## amorphous HfO2 film on amorphous Al2O3, Hf atom (bonded to 7 O at 2.05 to 2.37 Å; 2.9 Å from the defect's centre; 3.1 Å into the amorphous HfO2 from the interface) at an O vacancy (charge +1; spin moment 1 μB; 1.7 Å into the amorphous HfO2 from the interface) in a stack
r²SCAN ΔSCF on HSE06 geometries results
remark: atoms' shifts narrowly missed their lab check; one small model of the interface; the mean of any spin-split line; includes a wider rearrangement of the stack; the carrier is trapped on other atoms nearby; includes a move of the unpaired electrons, which photoemission may not show; the frozen core made Hf's shifts 21% too large in test molecules
change in the same atom's Hf 4f binding energy on introducing the defect: -0.17 eV

## non-crystalline In–Ga–Zn oxide with [In]:[Ga]:[Zn] = 1:1:4, O atom (bonded to 1 Ga and 2 Zn; 2.79 Å from the defect) at interstitial H (charge -1; as H on metal; nearest metals In at 1.8 Å, Ga at 2.4 Å, Zn at 2.6 Å, Zn at 2.7 Å and Ga at 3.3 Å)
r²SCAN results
remark: not checked against measurements; a learned potential made the glass; usually not the lowest form at this charge; without the cell's charged background, about 0.2 eV higher per unit of positive charge; with the core hole its sign may differ
initial-state contribution to the O 1s binding energy shift from the average over O atoms in the defect-free film: -0.46 eV
defect-induced initial-state shift in the O 1s binding energy of the same atom: -0.08 eV

## NO adsorption on OH- and H-covered Si(100)-2×1, one OH and one H per dimer, all OH on the same side of the row, 0.85 intact molecules per nm²
rev-vdW-DF2//r²SCAN+rVV10 results
remark: not checked against measurements; at best metastable, as a reacted form is lower in r2SCAN+rVV10
ΔE_ads (negative means binding): -0.23 eV

## non-crystalline In–Ga–Zn oxide with [In]:[Ga]:[Zn] = 4:2:3, Zn atom (bonded to 4 O at 1.93 to 2.06 Å), no defects, quench #4
HSE06 on r²SCAN geometries results
remark: such values missed their lab check; a learned potential made the glass
⁶⁷Zn quadrupolar coupling constant C_Q: 24.0 MHz

## H-covered 4H-SiC(000-1), neutral B atom on Si's site, 0.98 nm² cell
rev-vdW-DF2//r²SCAN+rVV10 results
remark: r2SCAN+rVV10 missed its lab check
E_seg (layer 6 → layer 2), negative if favorable: -0.35 eV
energy of the atom in the fourth layer relative to the sixth layer: -0.01 eV

## Ti_5 cluster on a 1T-HfS2 monolayer, most stable cluster geometry obtained, surface reaction not included
GGA-PBEsol results
remark: the same calculation in r2SCAN+rVV10 missed its lab check
binding energy per atom relative to isolated adatoms (positive = bound): -0.15 eV
energy cost of splitting off one atom as an isolated adatom: 0.45 eV
energy per atom above the bulk-metal reference: 0.64 eV
cluster binding energy per atom with respect to atoms in vacuum (> 0 if bound): 5.18 eV
energy required to break up into separate 3- and 2-atom clusters on the surface: -0.44 eV

## gas-phase dissociation GaMe2(OPh)⁻ → GaMe2 + OPh⁻
ωB97M-V//ωB97X-D3(BJ) results
remark: not checked against measurements
ΔE_diss(0 K): 1.67 eV

## Al3Ti (I4/mmm), substitutional copper impurity at the aluminum site (CuAl), lowest of the nonequivalent sites, elemental-reference or zero-vacancy-energy bounds for the rich limits, equilibrium with other compounds disregarded
optB86b-vdW on r²SCAN geometries results
remark: not checked against measurements
Cu impurity formation energy in the Ti-rich limit, referenced to bulk Cu: 0.18 eV
Cu impurity formation energy in the Al-rich limit, referenced to bulk Cu: 0.72 eV

## the reaction MoOF4* + B* → MoOF3* + BF* on Mo(110)
harmonic transition-state theory on RPBE//rev-vdW-DF2 results
log10 of the forward rate constant in s⁻¹ at 200 °C, per site at unit coverages: 4.7
log10 of the forward rate constant in s⁻¹ at 300 °C, per site at unit coverages: 6.1
log10 of the forward rate constant in s⁻¹ at 400 °C, per site at unit coverages: 7.1
log10 of the reverse rate constant in s⁻¹ at 300 °C, per site at unit coverages: -6.6

## bond-breaking step that turns adsorbed CH3C(CH)OH into adsorbed CH3C(CH)O plus hydrogen adatom on Al/Rh-terminated RhAl(110)
RPBE//rev-vdW-DF2 results
activation energy (E_a) relative to the adsorbed reactant state: 0.35 eV

## ScAl3 (Pm-3m), nitrogen interstitial migration, p(NH3) = p(H2) = 1 bar, assuming a dilute solution and no compound formation
PBEsol + harmonic transition-state theory on rescaled r²SCAN geometries and vibrations results
remark: not checked against measurements; beyond the dilute limit, so only a formal value
base-10 logarithm of the permeability in atoms per meter per second at 100 °C: 6.2
base-10 logarithm of the permeability in atoms per meter per second at 400 °C: 14.0
base-10 logarithm of the permeability in atoms per meter per second at 800 °C: 17.8

## Pt(MeCp)Me3 adsorbed on bare TiN(111), ending in Ti, 1.08 intact molecules per nm²
vdW-DF2 results
remark: the program warned about an electronic state; partly dissociated, with a bond stretched by over 18%; at best metastable, as a reacted form is lower in r2SCAN+rVV10
shortest bond from adsorbate C to surface Ti: 2.11 Å

## Ag (Fm-3m), substitutional iridium impurity (IrAg)
r²SCAN + defect scattering theory results
remark: spin-orbit coupling would change it
residual resistivity per atomic percent in the dilute limit: 4.16 μΩ cm per at.%

## gas-phase dissociative electron attachment e⁻ + Ru(CO)2(CNMe) → Ru(CO)(CNMe)⁻ + CO, CNMe: methyl isocyanide
B2GP-PLYP-D3(BJ)//ωB97X-D3(BJ) results
remark: not checked against measurements
thermodynamic threshold (T = 0 K): 0.79 eV

## a free-standing (001) film of 4 cation layers cut from polar orthorhombic (Pca21) HfO2, polar axis c, with 1 × (OH⁻ added on the positive face and H⁺ added on the negative face) per 26 Å² cell
HSE06 on r²SCAN+rVV10 geometries results
remark: not checked against measurements; sensitive to the arrangement of H; the k-mesh can miss a band edge
electron affinity (EA) based on the bulk conduction band edge, on the face with positive polarisation charge: 1.56 eV
χ (bulk CBM, P⁻ surface): 1.57 eV

## Hf0.5Zr0.5O2:(V,N) in the polar Pca2₁ phase, 6.25% cation-site V and 3.12% anion-site N, fully relaxed, one Hf15Zr15V2O62N2 special quasirandom structure (SQS), single-domain, x_1 along the long axis and x_3 along P, with P referenced to fluorite
HSE results
remark: not checked against measurements
stiffness tensor element c44: 87 GPa
stiffness tensor element c55: 69 GPa
stiffness tensor element c66: 112 GPa